DFT results

Formula & System & Theory & Length of the shortest adsorbate-to-surface N-Mo bond [angstrom] \\
\hline
NH adsorbed on the clean Mo(110) surface & molecular adsorption, coverage 0.89 nm⁻² & RPBE & 2.10 \\